With SevenNet-l3i5 (machine-learned potential), we obtain for InBi3Te4 (indium bismuth telluride) (I4/mmm, #139) a V/N of 34.2 Å³/atom.
Calculations on CaMg2Cu2 intermetallic (P-1, #2) with HSE06 yield a V/N of 22.0 Å³/atom.
Calculations on TiFeAs (titanium iron arsenide) (P-62m, #189) with HSE06 yield a V/N of 13.0 Å³/atom.
With PBEsol, we obtain for MoInO4 (molybdenum indium oxide) (Cmmm, #65) a V/N of 12.0 Å³/atom.
With r2SCAN+rVV10, we obtain for MgHf2Ir3 intermetallic (P4/mmm, #123) a V/N of 16.5 Å³/atom.
With PET-OMat-S (machine-learned potential), we obtain for Rb2CdSbH (P21/m, #11) a V/N of 36.3 Å³/atom.
Calculations on ordered Mg0.25Zn0.75Se0.125S0.125Te0.75 (Cm, #8) with r2SCAN yield a V/N of 27.6 Å³/atom.
Calculations on La3Pt2Ge4 (lanthanum platinum germanide) (C2/m, #12) with r2SCAN yield a V/N of 23.3 Å³/atom.